Formula; Space group; Method; Result
Cd3Sc; #194; r²SCAN, for the best-conducting or the mean polarisation; lowest plasmon energy (best-conducting or mean polarization) 9.60 eV
Th2Ge; #140; r²SCAN with the coupling to phonons; electronic specific heat coefficient γ calculated with r2SCAN 5.40 mJ/(mol K²)
BaAgH; Cmcm; r²SCAN+rVV10; heat of formation -0.38 eV/atom
ordered ZrTe2.5S0.5; #6; r²SCAN+D4; mean atomic volume 29.0 Å³/atom